Computed values

HSE06 gives a pair made of vanadium substituting for silicon and magnesium substituting for silicon in 4H-silicon carbide (4H polytype, charge -2, spin 1/2, on the quasi-cubic site of Si and the quasi-cubic site of Si, about C1 symmetry, nucleus: V with 4 C at 1.85 to 2.01 Å, part of the defect and with the most spin) (remark: transition-metal guests' couplings missed their lab check; the orbital term is left out, and may be large) a principal ⁵¹V hyperfine value (smallest in size) of 15.3 MHz, a principal ⁵¹V hyperfine value (middle in size) of 28.0 MHz, a principal ⁵¹V hyperfine value (largest in size) of -254 MHz and a core-polarization part of the isotropic ⁵¹V hyperfine coupling of -255 MHz.
HSE06 predicts that vanadium substituting for silicon in β-silicon nitride (P6₃/m, #176) (charge -2, spin 3/2, about Cs symmetry, nucleus: V with 4 N at 1.98 to 2.00 Å, part of the defect and with the most spin) (remark: transition-metal guests' couplings missed their lab check; the orbital term is left out, and may be large) has a principal ⁵¹V hyperfine value (smallest in size) of -69.0 MHz, a principal ⁵¹V hyperfine value (middle in size) of -82.2 MHz, a principal ⁵¹V hyperfine value (largest in size) of -128 MHz and a core-polarization part of the isotropic ⁵¹V hyperfine coupling of -203 MHz.